Simulation summary

At the r2SCAN level, BaCoRhGe2 in I-4m2 shows a slope of ln(magnetic moment) vs. ln(volume) of 20.5 and a B of 61.4 GPa.